Calculated properties

| crystal | symmetry | method | electron effective mass [m_e] |
|---|---|---|---|
| Ga2PAs | P3m1, #156 | r2SCAN+D3(BJ) | 0.18 |